Simulation summary

We ran r²SCAN on Pd3AuSn6 (R-3m, rhombohedral) and found that its colour parameter L* is 86, its a* coordinate in CIELAB color space is -4, its b* is 0.00 and its chroma C* is 4. We ran r²SCAN on Y2RhAgAl4 (Amm2, orthorhombic) and found that its colour parameter L* is 77, its a* coordinate in CIELAB color space is 1, its b* is 5 and its chroma C* is 5. We ran r²SCAN on ScNi6B4 (I-42m) and found that its colour parameter L* is 79, its a* coordinate in CIELAB color space is 4, its b* is 7 and its chroma C* is 8. We ran r²SCAN on Pd2CuSn (Pmmn, orthorhombic) and found that its colour parameter L* is 75, its a* coordinate in CIELAB color space is 1, its b* is 7 and its chroma C* is 7. When DyCoSi (Pnma, orthorhombic) is calculated with r²SCAN, the colour parameter L* is 74, the a* coordinate in CIELAB color space is -3, the b* is 2 and the chroma C* is 3. We ran r²SCAN+rVV10 on NiPt2Se6 (C2/m, monoclinic) and found that its colour parameter L* is 73, its a* coordinate in CIELAB color space is 1, its b* is -3 and its chroma C* is 3. When Ba4Pd3Ag (Pmm2, orthorhombic) is calculated with r²SCAN, the colour parameter L* is 71, the a* coordinate in CIELAB color space is 1, the b* is 0.00 and the chroma C* is 1. We ran r²SCAN on Ca3Ag2In7 (R-3m, rhombohedral) and found that its colour parameter L* is 84, its a* coordinate in CIELAB color space is 1, its b* is 2 and its chroma C* is 2. When ScAu7Zn5 (Imm2, orthorhombic) is calculated with r²SCAN, the colour parameter L* is 85, the a* coordinate in CIELAB color space is 1, the b* is 4 and the chroma C* is 5. We ran r²SCAN on Li4MgGa (P6/mmm, hexagonal) and found that its colour parameter L* is 84, its a* coordinate in CIELAB color space is 0.00, its b* is 11 and its chroma C* is 11. When La3CoIn (Pm-3m, cubic) is calculated with r²SCAN, the colour parameter L* is 77, the a* coordinate in CIELAB color space is -2, the b* is 2 and the chroma C* is 3. When Ba3Lu2O7 (I4/mmm, tetragonal) is calculated with r²SCAN, the colour parameter L* is 46, the a* coordinate in CIELAB color space is 24, the b* is 44 and the chroma C* is 50.